Computed values

PH2(tBu) adsorbed on hydroxylated α-Al2O3(0001), with 15.3 bridging OH per nm², coverage 0.73 per nm², intact / r2SCAN+rVV10 / shortest nonbonded distance from P of the adsorbed species to H of the substrate surface 2.63 Å